Simulation summary

Within r2SCAN meta-GGA, a (001)-oriented MnTlAs surface [#129] is found to have an ionization potential of 3.37 eV. Mg3BiAs2P [#8] was studied in r2SCAN+rVV10, where its formation energy equals -0.54 eV/atom. Within r2SCAN meta-GGA, a (0001)-oriented Ba2PI surface [#166] (remark: may be polar) is found to have a surface energy of 0.75 J/m2. Within r2SCAN meta-GGA, the (21-30) surface of ScFeGe [P-62m] is found to have a surface energy of 1.74 J/m2. Cs6CdBr6Cl2 [Fm-3m] was studied in G0W0 with the Bethe-Salpeter equation (from r2SCAN), where its calculated optical gap by G0W0 and the Bethe-Salpeter equation equals 5.06 eV, its energy of the lowest direct exciton by G0W0 and the Bethe-Salpeter equation equals 5.10 eV and its calculated binding energy of the exciton that the optical gap counts equals 1.15 eV. Na2CrN2 [Ibam] was studied in DFT (PBEsol), where its volume equals 12.9 Å³/atom. In2HfO5 [#14] was studied in r2SCAN meta-GGA, where its formation energy equals -2.52 eV/atom. a (100)-oriented CrRu4Ga3 surface [#139] was studied in DFT (PBEsol), where its work function equals 4.93 eV.